First-principles data

| Formula | Symmetry | Case | expt. | Functional | Remark | Result |
|---|---|---|---|---|---|---|
| LaSc3GaN5 | R3m | - | - | r2SCAN | doubtful | Tr(κ_L)/3 at 300 K 2.050 W/m·K; c-axis κ_lat at 300 K 1.485 W/m·K; isotropic average of the lattice thermal conductivity tensor at 300 K in the absence of isotopic disorder 2.051 W/m·K |
| Al2LiNaO4 | R-3m | periodic 2/2 multilayer | - | r2SCAN | - | Tr(κ_L)/3 at 300 K 18.59 W/m·K; κ_lat ⊥ c at 300 K 24.41 W/m·K; c-axis κ_lat at 300 K 6.941 W/m·K; isotropic average of the lattice thermal conductivity tensor at 300 K in the absence of isotopic disorder 19.00 W/m·K |
| SnGe5N8 | F-43m | (001)-plane biaxial strain: -1.6% | - | PET-MAD-S 1.6 (machine-learned potential) | - | Tr(κ_L)/3 at 300 K 32.09 W/m·K; κ_lat ⊥ c at 300 K 32.57 W/m·K; c-axis κ_lat at 300 K 31.13 W/m·K; isotropic average of the lattice thermal conductivity tensor at 300 K in the absence of isotopic disorder 33.81 W/m·K |
| cadmium tin arsenide (CdSnAs2) | P-4m2 | (001)-plane biaxial strain: +2.4% | unstrained CdSnAs2 (I-42d): thermal conductivity = 4 W/(m K) (298 K); unstrained CdSnAs2 (chalcopyrite, I-42d): thermal conductivity = 4 W/(m K) (300 K) | PET-OMat-S (machine-learned potential) | - | Tr(κ_L)/3 at 300 K 8.446 W/m·K; κ_lat ⊥ c at 300 K 9.023 W/m·K; c-axis κ_lat at 300 K 7.293 W/m·K; isotropic average of the lattice thermal conductivity tensor at 300 K in the absence of isotopic disorder 8.625 W/m·K |